First-principles data

A Cl atom (in Cl3H2HfO3Si; bonded to Si; one of 3 alike) of the adsorbed product of the step Hf-O-H* + SiCl4 → Hf-O-SiCl3* + HCl (earlier: HfCl4 binds at O-H and loses Cl as HCl, then H2O replaces the grafted group's Cl with OH, releasing HCl (three times)) on SiO$_2$(101) (α-cristobalite, single SiOH: 4.9 nm⁻²) (surface concentration Γ = 0.61 nm⁻²) was studied in HSE06 ΔSCF on r²SCAN+rVV10 geometries (remark: its lab check passed, but had no case like this; the product may have lower forms), where its core-level Cl 2p3/2 binding energy (from the vacuum level of the adsorbate-free surface, calibrated to one measured line) equals 205.67 eV.
A Cl atom (in ClGa; bonded to Ga) of reacted GaCl3 (split into ClGa (on Ru) and 2 × Cl (on Ru)) on (2×2)-O/Ru(0001) (0.25 ML, hcp hollow) (surface concentration Γ = 0.99 nm⁻²) was studied in r²SCAN ΔSCF on r²SCAN+rVV10 geometries (remark: its lab check passed, but had no case like this; other products may be lower), where its core-level Cl 2p3/2 binding energy (from the Fermi level, calibrated to one measured line) equals 198.44 eV.
Within r²SCAN ΔSCF on r²SCAN+rVV10 geometries, a Cl atom (bonded to Hf; accepting an H bond from O; Cl-Hf 2.47 Å; one of 2 alike) of intact adsorbed HfCl4 on amorphous Al$_2$O$_3$ bearing 7.2 OH groups per square nanometer (surface concentration Γ = 0.90 nm⁻²) (remark: its lab check passed, but had no case like this; one small patch, and a learned potential made the glass; the surface is metastable, as it has a lower form; a bond of the surface opens) is found to have a core-level Cl 2p3/2 binding energy (from the vacuum level of the adsorbate-free surface, calibrated to one measured line) of 202.88 eV.
A Cl atom (no bond to the surface; accepting 2 H bonds from N) of reacted Cl2 (split into Cl (on Si) and Cl (with no bond to the surface)) on Si(100)-(2×1), with one NH2 and one H on each dimer, and every NH2 on the same side of the row (coverage 0.85 per nm²) was studied in HSE06 ΔSCF on r²SCAN+rVV10 geometries (remark: other products may be lower), where its core-level Cl 2p3/2 binding energy (from the vacuum level of the adsorbate-free surface, calibrated to one measured line) equals 200.88 eV.
Within PBEsol ΔSCF on r²SCAN+rVV10 geometries, a Cl atom (in Cl2Si; bonded to Si, and to Ir of the surface) of reacted Si2Cl6 (split into Cl2Si (on Ir), Cl3Si (on Ir) and Cl (on Ir)) on bare Ir(111) slab (surface concentration Γ = 0.98 nm⁻²) (remark: its lab check passed, but had no case like this; other products may be lower) is found to have a core-level Cl 2p3/2 binding energy (from the Fermi level, calibrated to one measured line) of 198.80 eV.
Within RPBE ΔSCF on r²SCAN+rVV10 geometries, a Cl atom (bonded to Ta; Cl-Ta 2.30 Å) of intact adsorbed TaCl5 on O(2×1)/Mo(110) with threefold-hollow adsorption at θ_O = 0.5 (surface concentration Γ = 0.89 nm⁻²) (remark: its lab check passed, but had no case like this; at best metastable, as a reacted form is lower; a charge-transfer final state, so the main line may lie higher) is found to have a core-level Cl 2p3/2 binding energy (from the Fermi level, calibrated to one measured line) of 198.74 eV.